LC-ωPBE-D3(BJ)/SMD//B3LYP-D4 run on reaction of the silicon oxynitride model cluster Si(OH)3-OSi(NH2)3 with aqueous OH⁻ to break the Si–O bond, 3 further explicit waters, etchant at 1 mol/L, associative path (remark: this method missed its lab check; the change with temperature is unreliable) finished: lg(k/s⁻¹) per bond from Eyring theory at 80 °C and c(etchant) = 1 mol/L = 3.1
r²SCAN-D4/SMD//B3LYP-D4 run on the aqueous oxidation of the Si-Si bond of SiH(OH)2-SiH3 (a cluster model of silicon) by ClO⁻, 3 further explicit waters, etchant at 1 mol/L, multistep oxidation (remark: this method missed its lab check; the change with temperature is unreliable; only the oxidant's O transfer was searched, and its Cl transfer may be much faster) finished: lg(k/s⁻¹) per bond from Eyring theory at 80 °C and c(etchant) = 1 mol/L = 6.8
r²SCAN-D4/SMD//B3LYP-D4 run on HF-induced splitting of InCl2(H2O)-OIn(OH)2(H2O) (In2O3 model cluster) at its In–O bond under aqueous conditions, 3 further explicit waters, etchant at 1 mol/L, a path on which the metal first binds the new group (remark: this method missed its lab check; the change with temperature is unreliable; the metal has fewer neighbors than in many solids, so may react far more easily than its film; the metal may hold too few waters; ωB97M-V's barriers on metals are below measured ones; forms with a further bridge, which can be much lower, were left out) finished: lg(k/s⁻¹) per bond from Eyring theory at 80 °C and c(etchant) = 1 mol/L = 8.0
r²SCAN-D4/SMD//B3LYP-D4 run on the aqueous cleavage of the Zr-O bond of Zr(OH)3-OZr(OH)3 (a cluster model of ZrO2) by water, no further explicit waters, etchant at 1 mol/L, hydrolysis (remark: this method missed its lab check; the change with temperature is unreliable; the metal has fewer neighbors than in many solids, so may react far more easily than its film; the metal may hold too few waters; ωB97M-V's barriers on metals are below measured ones; forms with a further bridge, which can be much lower, were left out) finished: decadic logarithm of the Eyring–Polanyi rate per bond in s⁻¹ at 80 °C in neat water = 4.7, decadic logarithm of the Eyring–Polanyi rate per bond in s⁻¹ at 160 °C in neat water = 6.1
LC-ωPBE-D3(BJ)/SMD//B3LYP-D4 run on water attack on the Si-O bond of Si(OH)3-OH, assisted by NH3, in aqueous solution, 3 further explicit waters, etchant at 1 mol/L, associative path (remark: this method missed its lab check; the change with temperature is unreliable) finished: lg(k/s⁻¹) per bond from Eyring theory at 80 °C and c(etchant) = 1 mol/L = 1.7
ωB97M-V/C-PCM//B3LYP-D4 run on aqueous H2O2/F⁻ oxidation of the Ge-Si bond in a GeH(SiH3)(OH)-SiH3 cluster representing SiGe, 3 further explicit waters, etchant at 1 mol/L, its parts already together, multistep oxidation (remark: this method missed its lab check; the change with temperature is unreliable; ωB97M-V's barriers for Ge and SiGe are far above those from measured etch rates) finished: log10(k_Eyring/s⁻¹) per bond at 80 °C with 1 mol/L pre-associated etchant = -1.8
LC-ωPBE-D3(BJ)/SMD//B3LYP-D4 run on H3PO4-mediated Si–N bond cleavage in the SiF3-NHSi(NH2)3 cluster model of SiN_x in water, 3 further explicit waters, etchant at 1 mol/L, associative path (remark: this method missed its lab check; the change with temperature is unreliable; ωB97M-V's Si-N barriers are far below those from measured etch rates) finished: lg(k/s⁻¹) per bond from Eyring theory at 80 °C and c(etchant) = 1 mol/L = 7.3, lg(k/s⁻¹) per bond from Eyring theory at 160 °C and c(etchant) = 1 mol/L = 8.2
ωB97M-V/C-PCM//B3LYP-D4 run on the aqueous cleavage of the Ta-N bond of TaO(OH)2-NHTaO(OH)2 (a cluster model of the oxidised surface of a nitride of Ta) by water, 3 further explicit waters, in pure water, hydrolysis (remark: this method missed its lab check; the change with temperature is unreliable; the metal has fewer neighbors than in many solids, so may react far more easily than its film; the metal may hold too few waters; ωB97M-V's barriers on metals are below measured ones; forms with a further bridge, which can be much lower, were left out) finished: decadic logarithm of the Eyring–Polanyi rate per bond in s⁻¹ at 80 °C in neat water = 4.7, decadic logarithm of the Eyring–Polanyi rate per bond in s⁻¹ at 160 °C in neat water = 6.3
LC-ωPBE-D3(BJ)/SMD//B3LYP-D4 run on OH⁻-induced splitting of the Si–N bond of the water-solvated silicon nitride cluster Si(NH2)2F-NHSiH3, 6 further explicit waters, etchant at 1 mol/L, associative path (remark: this method missed its lab check; the change with temperature is unreliable; ωB97M-V's Si-N barriers are far below those from measured etch rates) finished: lg(k/s⁻¹) per bond from Eyring theory at 80 °C and c(etchant) = 1 mol/L = 3.7
PBE0-D3(BJ)/SMD//B3LYP-D4 run on the aqueous cleavage of the Si-Si bond of Si(SiH3)F2-SiH3 (a cluster model of silicon) by OH⁻, no further explicit waters, etchant at 1 mol/L, associative path (remark: this method missed its lab check; the change with temperature is unreliable; with so few waters the barrier may be far off) finished: lg(k/s⁻¹) per bond from Eyring theory at 80 °C and c(etchant) = 1 mol/L = 7.7
LC-ωPBE-D3(BJ)/SMD//B3LYP-D4 run on aqueous cleavage of the Ge-Ge bond of GeH-Ge at a corner of a ten-atom cage cut from germanium and capped with H, as on a (111) face (a cluster model of germanium) by water, 3 further explicit waters, in pure water, direct path with no adduct (remark: this method missed its lab check; the change with temperature is unreliable; rough, as its top isn't a saddle; ωB97M-V's barriers for Ge and SiGe are far above those from measured etch rates) finished: decadic logarithm of the Eyring–Polanyi rate per bond in s⁻¹ at 80 °C in neat water = -16.0, decadic logarithm of the Eyring–Polanyi rate per bond in s⁻¹ at 160 °C in neat water = -12.1
LC-ωPBE-D3(BJ)/SMD//B3LYP-D4 run on hydrolysis of GeH(SiH3)(OH)–SiH3 (a cluster mimicking SiGe) at the Ge–Si bond promoted by H3PO4(aq), 3 further explicit waters, etchant at 1 mol/L, direct path with no adduct (remark: this method missed its lab check; the change with temperature is unreliable; ωB97M-V's barriers for Ge and SiGe are far above those from measured etch rates) finished: lg(k/s⁻¹) per bond from Eyring theory at 80 °C and c(etchant) = 1 mol/L = -15.0, lg(k/s⁻¹) per bond from Eyring theory at 160 °C and c(etchant) = 1 mol/L = -11.7
PBE0-D3(BJ)/SMD//B3LYP-D4 run on aqueous cleavage of the Si-O bond of Si(CH=CH2)(CH3)2-OSiH3 (a cluster model of a silylated oxide or low-k film) by acid hydrolysis with H3O⁺, 3 further explicit waters, etchant at 1 mol/L, direct path with no adduct (remark: this method missed its lab check; the change with temperature is unreliable; probably too high, as the hydronium must stay beside the bond) finished: lg(k/s⁻¹) per bond from Eyring theory at 80 °C and c(etchant) = 1 mol/L = -2.5, lg(k/s⁻¹) per bond from Eyring theory at 160 °C and c(etchant) = 1 mol/L = -1.0
r²SCAN-D4/SMD//B3LYP-D4 run on wet chemical oxidation of the Si-Si bond of SiH2(SiH3)-SiH3 (Si cluster model) with aqueous H2O2, no further explicit waters, etchant at 1 mol/L, one-step oxidation (remark: this method missed its lab check; the change with temperature is unreliable; another saddle is lower in this method) finished: lg(k/s⁻¹) per bond from Eyring theory at 80 °C and c(etchant) = 1 mol/L = -11.2
ωB97M-V/C-PCM//B3LYP-D4 run on silicon nitride wet-etch step in which aqueous F⁻ with NH4⁺ breaks the Si-N bond of the model cluster Si(NHSiH3)(OH)2-NHSiH3, 3 further explicit waters, etchant at 1 mol/L, its parts already together, associative path (remark: this method missed its lab check; the change with temperature is unreliable; ωB97M-V's Si-N barriers are far below those from measured etch rates) finished: log10(k_Eyring/s⁻¹) per bond at 80 °C with 1 mol/L pre-associated etchant = 4.1
PBE0-D3(BJ)/SMD//B3LYP-D4 run on Si–N bond-breaking reaction of SiH(OH)2-NHSiH3 (a cluster representing silicon nitride) with HF and HCl in water, 3 further explicit waters, etchant at 1 mol/L, its parts already together, associative path (remark: this method missed its lab check; the change with temperature is unreliable; ωB97M-V's Si-N barriers are far below those from measured etch rates) finished: log10(k_Eyring/s⁻¹) per bond at 80 °C with 1 mol/L pre-associated etchant = 7.4